DFT results

* monoclinic PtFe9Mn2 [P2/m, monoclinic], Li at the Mn position (Li(Mn)), 1 out of 6: PBEsol+DMFT long-time d-shell moment in the paramagnet (maximum over sites) 2.282 Bohr magnetons, maximum instantaneous local moment of a d shell 2.874 Bohr magnetons
* Fe5As4 [Imm2]: PBEsol+DMFT long-time d-shell moment in the paramagnet (maximum over sites) 1.824 Bohr magnetons, maximum instantaneous local moment of a d shell 2.359 Bohr magnetons, quasiparticle mass enhancement 1/Z 3.069
* GaCuMn, (11-20) slab, ~8 Å thick, outermost Cu replaced by Ni: PBEsol+DMFT long-time d-shell moment in the paramagnet (maximum over sites) 3.592 Bohr magnetons, maximum instantaneous local moment of a d shell 3.727 Bohr magnetons
* PdNiSn2 [P-3m1], (10-10) surface, 3.5 Å film: PBEsol+DMFT long-time d-shell moment in the paramagnet (maximum over sites) 0.140 Bohr magnetons, maximum instantaneous local moment of a d shell 0.969 Bohr magnetons, quasiparticle mass enhancement 1/Z 1.235
* AlB2-type NbB2: PBEsol+DMFT long-time d-shell moment in the paramagnet (maximum over sites) 0.000 Bohr magnetons, maximum instantaneous local moment of a d shell 1.677 Bohr magnetons
* tetragonal SnCoFe2N [P4/mmm, tetragonal], neutral vacancy on the Fe sublattice (V(Fe)), 30 atoms per supercell: PBEsol+DMFT long-time d-shell moment in the paramagnet (maximum over sites) 1.211 Bohr magnetons, maximum instantaneous local moment of a d shell 2.043 Bohr magnetons
* D03 AlFe3, Re at the Fe position (Re(Fe)) (next to 8 Fe), 1 out of 24: PBEsol+DMFT long-time d-shell moment in the paramagnet (maximum over sites) 2.321 Bohr magnetons, maximum instantaneous local moment of a d shell 2.614 Bohr magnetons
* FeCoNi3 [I4mm], (110) surface, 3.5 Å film: PBEsol+DMFT long-time d-shell moment in the paramagnet (maximum over sites) 2.807 Bohr magnetons, maximum instantaneous local moment of a d shell 2.928 Bohr magnetons